ordered W0.5Mo0.5Te1.25S0.25Se0.5 (space group No. 8), (100) biaxial strain, ε = -2.4%
functional: r2SCAN+rVV10
remark: doubtful
harmonic mean of the directional hole effective masses: 0.758 m_0
energy relative to the unstrained structure: 16.30 meV/atom

LiAlTi2O6 (space group No. 25), external pressure of 6 GPa
functional: DFT (r2SCAN)
remark: doubtful
harmonic mean of the directional hole effective masses: 1.505 m_0

PbBi2Se4, 2D slab, uniaxially strained in-plane by +3%, normal to a shortest lattice vector
functional: DFT (PBEsol)
harmonic mean of the directional hole effective masses: 0.660 m_0
energy relative to the unstrained structure: 4.638 meV/atom
in-plane uniaxial stress (+ tensile, − compressive): 2.407 N/m

GeSi2N4 (space group No. 11)
functional: vdW-DF-C09
harmonic mean of the directional hole effective masses: 1.070 m_0

HfO2 (space group No. 12)
functional: vdW-DF2
remark: doubtful
harmonic mean of the directional hole effective masses: 3.849 m_0

ZrSn3Se8 (space group P-3m1), -1.5% biaxial strain in the (0001) plane
functional: rVV10
remark: doubtful: the gap is so narrow that the bands may be inverted
harmonic mean of the directional hole effective masses: 0.620 m_0

ordered AlSb0.25As0.75 (space group No. 38)
functional: DFT (r2SCAN)
harmonic mean of the directional hole effective masses: 0.246 m_0

Al6As5Sb (space group P3m1)
functional: DFT (PBE)
harmonic mean of the directional hole effective masses: 0.275 m_0

ScPb2NbO6 (space group No. 25), (010) in-plane biaxial strain of -3%, no out-of-plane cell relaxation
functional: DFT (PBEsol)
harmonic mean of the directional hole effective masses: 0.450 m_0
energy relative to the unstrained structure: 25.30 meV/atom
mean biaxial stress (tension positive): -10.38 GPa

tetragonal PbTiO3 (space group No. 99), uniaxial [001] strain of -1.5%
functional: GLLB-SC
harmonic mean of the directional hole effective masses: 0.541 m_0

Ca4ZnO5 (space group No. 139)
functional: DFT (PBE)
remark: doubtful
harmonic mean of the directional hole effective masses: 1.115 m_0

TlReS4 (space group No. 141)
functional: DFT (PBE)
harmonic mean of the directional hole effective masses: 0.796 m_0

ordered Ge0.25Sn0.75O (space group No. 8), external pressure of 2 GPa
functional: DFT (PBEsol)
harmonic mean of the directional hole effective masses: 0.984 m_0

Ga2BAl3N6 (space group No. 157), (0001) biaxial strain, ε = -2%
functional: DFT (PBEsol)
harmonic mean of the directional hole effective masses: 0.608 m_0
energy relative to the unstrained structure: 13.39 meV/atom
mean biaxial stress (tension positive): -11.02 GPa

SnSSe, 2D slab
functional: r2SCAN+D3(BJ)
harmonic mean of the directional hole effective masses: 0.390 m_0

TaSbO5 (space group P2/m), +1.2% biaxial strain in the (001) plane
functional: DFT (PBEsol)
harmonic mean of the directional hole effective masses: 1.620 m_0
energy relative to the unstrained structure: 4.747 meV/atom
mean biaxial stress (tension positive): 5.493 GPa

ordered Hf0.5Zr0.5S2 (space group No. 12)
functional: PBE+D3(BJ)
harmonic mean of the directional hole effective masses: 0.640 m_0

B6N5P (space group No. 155)
functional: optB88-vdW
harmonic mean of the directional hole effective masses: 0.476 m_0

CdZnGa4O8 (space group C2/m), +1% biaxial strain in the (001) plane
functional: DFT (PBE)
remark: doubtful
harmonic mean of the directional hole effective masses: 1.680 m_0

NaLiAsPN4 (space group No. 82)
functional: DFT (LDA)
remark: doubtful
harmonic mean of the directional hole effective masses: 1.366 m_0

ordered Ba0.5Sr0.5Hf0.5Zr0.5O3 (space group No. 47)
functional: DFT (PBE)
remark: doubtful
harmonic mean of the directional hole effective masses: 1.184 m_0

LuScSi2O7 (space group No. 5)
functional: mBJ
remark: doubtful
harmonic mean of the directional hole effective masses: 3.485 m_0

GeSi2 (space group No. 164), (0001) biaxial strain, ε = -1%
functional: DFT (LDA)
harmonic mean of the directional hole effective masses: 0.186 m_0
energy relative to the unstrained structure: 2.787 meV/atom
mean biaxial stress (tension positive): -2.243 GPa

ordered TiSi0.5Ge0.5O4 (space group No. 44), using the Sn2SiGeO8 cell parameters
functional: DFT (r2SCAN)
harmonic mean of the directional hole effective masses: 1.741 m_0